We ran r2SCAN meta-GGA on CaTiPb2O6 (space group F-43m) and found that its median photon energy of the optical transitions is 6.027 eV. When BaCaAl4O8 (space group Pm) (biaxially strained by -2.25% in the (100) plane) is calculated with EV93, the median photon energy of the optical transitions is 11.98 eV. When K2NaYCl6 (space group R-3) (biaxially strained by +3% in the (0001) plane) is calculated with HSE06+BSE, the median photon energy of the optical transitions is 8.365 eV. We ran r2SCAN meta-GGA on stannite-type copper zinc germanium sulfide (+4.5% shear, axes [001] and [100]) and found that its median photon energy of the optical transitions is 5.086 eV, its energy relative to the unstrained structure is 5.988 meV per atom and its shear stress is 2.318 GPa. When CClN (space group I4mm) (2 GPa) is calculated with r²SCAN+D3(BJ), the median photon energy of the optical transitions is 8.998 eV. When β-lead(II) oxide (uniaxially strained by +2% along [010]) is calculated with rev-vdW-DF2, the median photon energy of the optical transitions is 4.672 eV, the energy relative to the unstrained structure is 0.485 meV per atom and the applied uniaxial stress (σ > 0 for tension) is 0.618 GPa. When Ba2Bi2O7 (space group C2/m) is calculated with DFT (PBEsol), the median photon energy of the optical transitions is 5.107 eV. We ran rev-vdW-DF2 on In2S3 (space group R-3m) and found that its median photon energy of the optical transitions is 4.352 eV. When Ti4Co3IrP4 (space group P-43m) (on the lattice of Ti4Co3IrAs4) is calculated with TASK, the median photon energy of the optical transitions is 3.679 eV. When cubic PbZrO3 (space group Pm-3m) is calculated with G0W0+BSE (remark: doubtful: the result may have an error that comes from the set-up or the analysis), the median photon energy of the optical transitions is 5.002 eV. When cubic perovskite lanthanum indate is calculated with mBJ, the median photon energy of the optical transitions is 7.115 eV. When Se (selenium) (space group Cmcm) is calculated with rev-vdW-DF2, the median photon energy of the optical transitions is 2.319 eV.